Computed values

α-cristobalite SiO2(101) with 4.9 Cl per nm², RuO4 adsorbed, 1.63 nm² cell / r2SCAN+rVV10 / closest approach of the molecule's O to any surface Si atom: 3.14 Å / Bader charge of the adsorbate: -0.03 e